Computed values

compound  case  functional  remark  result
single oxygen vacancy flanked by 2 N that substitute for 2 O, near the interface of amorphous Al2O3 on amorphous InGaZnO4  1.5 Å into the a-InGaZnO4 from interface 1  HSE06 hybrid DFT  one site in one model; the glass itself may hold the carrier; this method missed its lab check  defect level (+2/0) above EV of a-InGaZnO4 2.26 eV
single oxygen vacancy flanked by 2 N that substitute for 2 O, near the interface of amorphous SiO2 on amorphous InGaZnO4  1.3 Å into the a-InGaZnO4 from interface 1  r2SCAN meta-GGA  one site in one model; a metastable level in HSE06; the glass itself may hold the carrier; the same calculation in HSE06 missed its lab check  defect level (+1/0) above EV of a-InGaZnO4 0.73 eV